DFT results

According to B3LYP-D4/C-PCM with no outer waters, aqueous [Bi(OH)4]⁻ (seesaw, singlet) has a smallest Bi–O bond length to a hydroxido ligand of 2.168 Å and a greatest bismuth–oxygen distance to coordinated OH⁻ of 2.313 Å.